DFT results

| compound | symmetry | case | theory | result |
|---|---|---|---|---|
| cubic Pt₃Mo | Pm-3m | - | GGA-PBEsol | N(E) within ~0.4 eV of EF 1.118 states/eV per atom; spin polarisation in the vicinity of the Fermi level 14.32 %; maximum site-projected spin moment 1.219 Bohr magnetons |
| trigonal GaAlCu₃NiHf₂ | P3m1 | superlattice with 1/1 periodicity | optB86b-vdW | N(E) within ~0.4 eV of EF 0.466 states/eV per atom |